DFT results

crystal	symmetry	case	theory	remark	result
Zr<sub>6</sub>NbAu	C2/m	In-for-Au substitution, substituted fraction x = 1/4	BEEF-vdW	doubtful: it includes the strain energy of another functional's geometry	ΔE<sub>sub</sub> 0.21 eV
Ti<sub>2</sub>Mn<sub>8</sub>AlGa	P-4m2	-	PET-OMat-S (machine-learned potential)	-	enthalpy of mixing ΔH<sub>mix</sub> from the F-43m end members TiMn<sub>4</sub>Al and TiMn<sub>4</sub>Ga -0.643 meV per atom
NbWMoSe<sub>6</sub>	Cm	2D slab, 1 layer thick	HSE06+D3(BJ)	-	vacuum work function 5.52 eV
BaSrZnP2 (100)	Cmc2_1	4.2 Å film	r2SCAN	-	electron affinity (EA) 1.20 eV
Mg<sub>4</sub>CdZn<sub>3</sub>O<sub>8</sub>	P3m1	Fe-for-Zn substitution (site 2 of 3), substituted fraction x = 1/12	LDA	doubtful: the moment doesn't fit the electron count, so bands are partly filled on this k-mesh	total spin magnetic moment of the cell 4.176 μB; maximum site-projected spin moment 3.587 μB
Au<sub>4</sub>Si (0 0 1)	C222<sub>1</sub>	3.9 Å thick film	PET-OMAD-S (machine-learned potential)	doubtful	surface formation energy 1.20 J m-2
Mg<sub>2</sub>Hg<sub>5</sub>Te<sub>7</sub>	Cm	Sb-for-Hg substitution (site 1 of 5), substituted fraction x = 1/15	r2SCAN+D3(BJ)-ATM	-	calculated widest gap in the density of states around E<sub>F</sub> 0.204 eV; calculated E<sub>LUMO</sub> − E<sub>HOMO</sub> 0.000 eV
MgVO<sub>3</sub>	Cmcm	Ti-for-vanadium substitution, substituted fraction x = 1/6	DD-PBE0	doubtful	calculated widest gap in the density of states around E<sub>F</sub> 5.059 eV